Simulation summary

crystal; symmetry; system; theory; remark; result
wurtzite AlN; P63mc, hexagonal; (Ti_Al–Zn_Al) defect complex, charge 0, atom: N with 1 Ti at 1.87 Å, 2 Al at 1.88 Å and 1 Zn at 2.07 Å, 1.9 Å from the defect; HSE06 ΔSCF on r2SCAN geometries; such values missed their lab check; N 1s core-electron binding energy shift (ΔCEBE) relative to the pristine lattice -0.01 eV
amorphous SiO2 with a surface OH density of 4.1 nm⁻²; -; "O atom (in ClOV; bonded to V; accepting an H bond from O) of the adsorbed product of the step O-H* + O-VOCl2* → (O)2VOCl* + HCl (earlier: VOCl3 binds at O-H and loses Cl as HCl), coverage 0.69 × 10¹⁴ cm⁻²"; HSE06 ΔSCF on r2SCAN+rVV10 geometries; "not checked against measurements; one small patch, and a learned potential made the glass; the surface is metastable, as it has a lower form; the product may have lower forms"; O 1s BE shift (reference: O attached to V in VOCl3 vapor) -0.87 eV